Computed values

K₂NaAuO (potassium sodium gold oxide) (P4/mmm)
functional: SOGGA11
E_f: -0.36 eV/atom

Hf2ZrIr6Pt3 (C2/m)
functional: SCAN+rVV10
E_f: -1.04 eV/atom

CaNiAg₄ intermetallic (P-6m2)
functional: r2SCAN+rVV10
E_f: -0.02 eV/atom

Be₄IrGa intermetallic (F-43m)
functional: r²SCAN
E_f: -0.45 eV/atom

MgGeTe₂ (R-3m)
functional: WC
E_f: -0.44 eV/atom

Al7P5Sb2 (R3m)
functional: PET-MAD-S 1.6 (machine-learned potential)
E_f: -0.53 eV/atom

Zn9AlGa2 (P-1)
functional: PBEsol
E_f: 0.03 eV/atom

LiAgHgSiSe3Te (P1)
functional: N12
E_f: -0.38 eV/atom